Computed values

* amorphous phase of In-Ga-Zn-O with 1:2:1 cation stoichiometry, In atom (bonded to 6 O at 2.11 to 2.30 Å), sample 1, generated by quenching, no defect introduced: HSE06 on r²SCAN geometries (remark: such values missed their lab check, which had only other elements; a learned potential made the glass) quadrupole coupling C_Q of ¹¹⁵In -96 MHz
* Ar + I system (two neutral atoms in free space), lowest potential curve found, separated-atom asymptote set to zero: scalar-relativistic MP2 (remark: not checked against measurements) interaction energy (0.9 Å apart) 260.4 eV, interaction energy (1 Å apart) 179.6 eV, interaction energy (1.1 Å apart) 125.3 eV, interaction energy (1.2 Å apart) 86.89 eV, interaction energy (1.3 Å apart) 59.79 eV, interaction energy (1.4 Å apart) 41.35 eV